Simulation summary

At the DFT-HSE06 level, Mn on B's site in BN (F-43m) (charge 0, spin 2, about D2d symmetry, nucleus: B with 4 N at 1.55 to 1.57 Å, 4.44 Å from the atom with the most spin, mean of 12 alike) (remark: the ground state is unsure; in a test radical the isotropic part was over 25% off the all-electron value) shows an a_iso(¹¹B) of 0.02 MHz and an A_dip(¹¹B) (A∥ = A_iso + 2A_dip) of 0.28 MHz.